Calculated properties

DFT-r2SCAN gives YbSi (Cmcm) (+2% biaxial strain parallel to (100)) an electronic DOS in a window of about ±0.2 eV centered on the Fermi energy of 0.320 states/eV per atom, an E_strained − E_unstrained of 7.089 meV/atom and a mean in-plane stress σ∥ (positive = tensile) of 2.395 GPa.
DFT-PBE predicts that Bi4PO4Cl (C2/m) has a calculated smallest valence-to-conduction band gap at the same k-point of 0.452 eV.
DFT-PBE gives Ni11CoY2P7 (Pm) a magnetization M of 0.00 μB per atom.
DFT-PBE predicts that ordered Sn0.5Si0.5O2 (Cmmm) (uniaxial strain ε = +0.5% along [001]) (remark: without LO-TO splitting) has a highest phonon wavenumber at q = 0 (without LO–TO splitting) of 800 1/cm.
DFT-PBE gives C40 WSi2 (-3.6% biaxial strain parallel to (0001)) a lowest zone-center optical phonon frequency (negative if imaginary) of 151.9 1/cm.
DFT-PBEsol predicts that ordered CdSe0.5Te0.5 (R3m) (-2.4% biaxial strain parallel to (0001)) (remark: doubtful) has an E_strained − E_unstrained of 9.384 meV/atom.
MACE-MPA-0 (machine-learned potential) gives Pt8CoFe2Mn (Pmm2) a lowest zone-center optical phonon frequency (negative if imaginary) of 64.56 1/cm.
DFT-PBEsol predicts that In3GaTe2Se2 (C2) (+2.25% biaxial strain in the (010) plane) has an E_strained − E_unstrained of 4.930 meV/atom and a mean in-plane stress σ∥ (positive = tensile) of 1.246 GPa.